DFT results

Formula  Case  Functional  min. nonbonded d(W···Pt), W in adsorbate, Pt in surface [Å]  Largest W-F bond length change upon adsorption [Å]
WF6/(2×2)-O/Pt(111) with a quarter monolayer of fcc-site O  coverage 0.94 per nm², intact  r²SCAN+rVV10  4.31  0.006